Compound	Space group	Method	Result
RhSbO<sub>4</sub>	#65	DFT (r2SCAN)	imaginary part of the interband dielectric function at 0.5 eV 0.01; imaginary part of the interband dielectric function at 0.75 eV 0.01; imaginary part of the interband dielectric function at 1 eV 0.02; imaginary part of the interband dielectric function at 1.25 eV 0.06; imaginary part of the interband dielectric function at 1.5 eV 0.39; imaginary part of the interband dielectric function at 2 eV 1.2
Sr<sub>2</sub>CaF<sub>7</sub>	#12	DFT (r2SCAN)	VBM offset between the two spin channels 0.02 eV; opposite-spin conduction band edge above the CBM 7.73 eV
Ba<sub>4</sub>TiP<sub>4</sub>	#218	r2SCAN+rVV10	energy separation between the two highest valence bands 0.00 eV
Nb3VMn4	P4/mmm	DFT (r2SCAN)	V<sub>zz</sub>(V) 0.22 ×10²¹ V/m²; EFG asymmetry parameter η at the V site 0.00; magnitude of the V quadrupole coupling constant 0.278 MHz; highest V NQR frequency 0.060 MHz